hybrid DFT (HSE06) gives a missing C atom near the interface of SiO2 on the polar faces of 4H-SiC (in 4H-SiC, 0.6 Å from interface 2 on the C face (000-1) facing SiO2, bonded to 4 Si) (remark: one site in one model; the defect moves or rebonds away from this site) a net spin magnetic moment in charge state +1 of 1 Bohr magnetons, a closest Si–Si distance across the vacancy at charge +1 of 3.09 angstrom and a Hirshfeld spin moment of the Si atom carrying the most spin, charge state +1 of 0.51 Bohr magnetons.